Calculated properties

When an O interstitial next to substitutional W on the Hf site in monoclinic hafnium oxide [P21/c, monoclinic] is calculated with HSE (remark: the host may rearrange around W_Hf–O_i(-4); some electrons of W_Hf(-3) may be the host's own), the binding energy (positive if they attract) (Fermi level at the conduction band's bottom) is -0.25 eV.